Computed values

Mn3NF3 (space group Pm-3m, No. 221) was studied in r2SCAN+U, where its G-modulus equals 52 GPa and its Young's modulus equals 136 GPa.
V4O9 (space group Pnma, No. 62) was studied in r2SCAN meta-GGA, where its G-modulus equals 48 GPa and its Young's modulus equals 127 GPa.